Simulation summary

- amorphous InGaZnO4 (cooled at 3 K/ps), O atom (bonded to 2 In and 1 Ga; 3.29 Å from the defect) at interstitial H (charge +1; as a hydroxyl; nearest metals Ga at 2.2 Å, Zn at 2.4 Å, Zn at 2.4 Å, Zn at 2.5 Å and In at 2.7 Å): HSE06 on r²SCAN geometries (remark: such values missed their lab check; a learned potential made the glass) quadrupole coupling C_Q of ¹⁷O 3.14 MHz
- amorphous In-Ga oxide (In:Ga = 2:1), O atom (bonded to 2 In and 1 Ga at 1.82 to 2.08 Å), defect-free, quenched sample 8: LAK on r²SCAN geometries (remark: such values missed their lab check; a learned potential made the glass) quadrupole coupling C_Q of ¹⁷O 5.33 MHz
- amorphous Ga-Zn mixed oxide with a molar Ga-to-Zn ratio of 2:1, O atom (bonded to 3 Ga; 3.78 Å from the defect) at interstitial H (charge +1; as a hydroxyl; nearest metals Ga at 2.4 Å, Zn at 2.5 Å, Ga at 2.6 Å, Ga at 3.0 Å and Ga at 3.1 Å): DFT (r2SCAN) (remark: such values missed their lab check; a learned potential made the glass) quadrupole coupling C_Q of ¹⁷O 5.55 MHz, field-gradient asymmetry η 0.23
- amorphous Ga-Zn mixed oxide with a molar Ga-to-Zn ratio of 1:2, O atom (bonded to 2 Ga and 2 Zn; 3.55 Å from the defect) at an O vacancy (charge 0; the missing O was bonded to 4 Zn; nearest metals Zn at 1.4 Å, Zn at 1.4 Å, Zn at 1.7 Å, Zn at 3.1 Å and Zn at 3.4 Å): DFT (r2SCAN) (remark: such values missed their lab check; a learned potential made the glass) quadrupole coupling C_Q of ¹⁷O -3.64 MHz, field-gradient asymmetry η 0.27
- amorphous In-Zn mixed oxide with a molar In-to-Zn ratio of 5:1, O atom (bonded to 4 In at 2.12 to 2.40 Å), no defects, quench #7: r²SCAN with semicore states (remark: such values missed their lab check; a learned potential made the glass) quadrupole coupling C_Q of ¹⁷O 2.63 MHz
- amorphous In-Ga-Zn-O (In:Ga:Zn = 1:4:1), O atom (bonded to 2 Ga and 1 Zn; 3.82 Å from the defect) at an O vacancy (charge +2; the missing O was bonded to 1 In, 1 Ga and 1 Zn; nearest metals Ga at 2.4 Å, Zn at 2.6 Å, In at 2.6 Å, Ga at 2.8 Å and Ga at 2.9 Å): HSE06 on r²SCAN geometries (remark: such values missed their lab check; a learned potential made the glass) quadrupole coupling C_Q of ¹⁷O 5.80 MHz
- amorphous In-Zn mixed oxide with a molar In-to-Zn ratio of 1:5, O atom (bonded to 2 In and 2 Zn at 2.00 to 2.21 Å), no defects, quench #5: LAK on r²SCAN geometries (remark: such values missed their lab check; a learned potential made the glass) quadrupole coupling C_Q of ¹⁷O 2.08 MHz
- amorphous In-Ga mixed oxide with a molar In-to-Ga ratio of 3:1, O atom (bonded to 4 In; 3.83 Å from the defect) at interstitial H (charge -1; as a hydroxyl; nearest metals Ga at 2.3 Å, In at 2.4 Å, Ga at 2.6 Å, In at 2.6 Å and In at 3.4 Å): HSE06 on r²SCAN geometries (remark: such values missed their lab check; a learned potential made the glass; it may ionize in a larger cell; metals trap two of the electrons, and in HSE06 such forms are almost never as stable as charge +1) quadrupole coupling C_Q of ¹⁷O 1.86 MHz
- amorphous In-Ga-Zn-O (In:Ga:Zn = 4:1:1), O atom (bonded to 2 In and 1 Ga; to 3 In and 1 Ga without the defect; 3.32 Å from the defect) at interstitial H (charge -1; as a hydroxyl; nearest metals Ga at 2.5 Å, Ga at 2.5 Å, In at 2.6 Å, In at 2.7 Å and In at 2.8 Å): DFT (r2SCAN) (remark: such values missed their lab check; a learned potential made the glass; the structure isn't a minimum in HSE06; metals trap two of the electrons, and in HSE06 such forms are almost never as stable as charge +1) quadrupole coupling C_Q of ¹⁷O 4.01 MHz, field-gradient asymmetry η 0.78
- amorphous In-Ga-Zn oxide (In:Ga:Zn = 10:1:1), O atom (bonded to 2 In and 1 Ga; 2.89 Å from the defect) at an O vacancy with one H 2.6 Å away (charge -1; as H on metal; the missing O was bonded to 3 In; the metals nearest to the vacant site are In at 1.9 Å, In at 2.2 Å, In at 2.3 Å, In at 2.9 Å and Zn at 3.2 Å): DFT (r2SCAN) (remark: such values missed their lab check; a learned potential made the glass; it may ionize in a larger cell; metals trap two of the electrons, and in HSE06 such forms are almost never as stable as charge +1) quadrupole coupling C_Q of ¹⁷O 3.70 MHz, field-gradient asymmetry η 0.69
- amorphous In-Zn mixed oxide with a molar In-to-Zn ratio of 1:2, O atom (bonded to 4 In; 3.30 Å from the defect) at an O vacancy (charge 0; the missing O was bonded to 1 In and 3 Zn; nearest metals Zn at 1.6 Å, In at 1.6 Å, Zn at 2.2 Å, Zn at 2.8 Å and In at 3.3 Å): DFT (r2SCAN) (remark: such values missed their lab check; a learned potential made the glass; it may ionize in a larger cell) quadrupole coupling C_Q of ¹⁷O -1.59 MHz, field-gradient asymmetry η 0.75
- amorphous In-Ga oxide (In:Ga = 1:1), O atom (bonded to 1 In and 2 Ga; 2.36 Å from the defect) at an O vacancy (charge +2; the missing O was bonded to 1 In and 2 Ga; nearest metals Ga at 1.9 Å, Ga at 2.1 Å, In at 2.4 Å, In at 3.4 Å and In at 3.6 Å): HSE06 on r²SCAN geometries (remark: such values missed their lab check; a learned potential made the glass) quadrupole coupling C_Q of ¹⁷O 6.26 MHz
- amorphous In-Ga-Zn-O (In:Ga:Zn = 5:1:3), O atom (bonded to 2 In, 1 Ga and 1 Zn at 1.86 to 2.29 Å), no defects, quench #6: LAK on r²SCAN geometries (remark: such values missed their lab check; a learned potential made the glass; the sign means little, as η is near 1) quadrupole coupling C_Q of ¹⁷O -2.68 MHz
- amorphous In-Ga-Zn-O (In:Ga:Zn = 1:3:6), O atom (bonded to 4 Zn; 3.20 Å from the defect) at interstitial H (charge +1; as a hydroxyl; nearest metals Zn at 2.3 Å, Zn at 2.4 Å, Zn at 2.8 Å, Zn at 2.9 Å and In at 2.9 Å): LAK on r²SCAN geometries (remark: such values missed their lab check; a learned potential made the glass) quadrupole coupling C_Q of ¹⁷O -0.94 MHz
- amorphous In-Ga-Zn-O (In:Ga:Zn = 2:3:1), O atom (bonded to 3 In and 1 Zn; 3.93 Å from the defect) at an O vacancy holding one H (charge +1; as H on metal; the missing O was bonded to 1 In, 1 Ga and 1 Zn; nearest metals In at 1.7 Å, Zn at 2.1 Å, Ga at 2.4 Å, In at 3.2 Å and In at 3.4 Å): DFT (r2SCAN) (remark: such values missed their lab check; a learned potential made the glass; includes a lasting rearrangement of the glass) quadrupole coupling C_Q of ¹⁷O -3.96 MHz, field-gradient asymmetry η 0.46
- amorphous Ga-Zn mixed oxide with a molar Ga-to-Zn ratio of 5:1, O atom (bonded to 3 Ga; 2.43 Å from the defect) at an O vacancy holding one H (charge +1; as H on metal; the missing O was bonded to 3 Ga; nearest metals Ga at 1.7 Å, Ga at 2.3 Å, Ga at 2.5 Å, Ga at 2.9 Å and Ga at 3.3 Å): DFT (r2SCAN) (remark: such values missed their lab check; a learned potential made the glass; the sign means little, as η is near 1) quadrupole coupling C_Q of ¹⁷O 4.90 MHz, field-gradient asymmetry η 0.97